{"compound": "first transition state in the aqueous oxidation of the Si-P bond of Si(OH)3-PH2 (a cluster model of phosphorus-doped silicon) by H2O2", "system": "3 further explicit waters, etchant at 1 mol/L, multistep oxidation; at this point: Si-O forms and H transfer", "method": "ωB97M-V/SMD//B3LYP-D4", "Wiberg bond index (WBI) for the Si-P bond to the departing group": 0.86, "IAO charge on the central Si atom [e]": 1.60, "IAO-derived partial atomic charge on the P being displaced [e]": -0.23, "WBI of the forming Si–O bond": 0.37}